| crystal | system | theory | remark | C_Q (e²qQ/h) of ¹⁷O [MHz] | EFG tensor asymmetry |
|---|---|---|---|---|---|
| InGaZnO4 in the amorphous phase | O atom (bonded to 1 In, 1 Ga and 1 Zn; 3.22 Å from the defect) at interstitial H (charge +1; as a hydroxyl; nearest metals Zn at 2.4 Å, Ga at 2.5 Å, In at 2.8 Å, In at 2.9 Å and Zn at 2.9 Å) | r2SCAN | such values missed their lab check; a learned potential made the glass; includes a lasting rearrangement of the glass | 4.31 | 0.88 |